DFT results

We ran r²SCAN+rVV10 on an isolated slab with 6 metal-atom layers built from bulk ferroelectric Pca21 ZrO₂ in the (100) orientation (Nd-doped in the second cation plane, 2 Zr replaced and 1 O removed per 1×2 cell of 51 Å², no adsorbates, polar axis c) (remark: this method missed its lab check; the doped film is only metastable with the dopants in the middle) and found that its dopant segregation energy referenced to the mid-film site, negative when segregation is favored is -0.065 eV per Nd.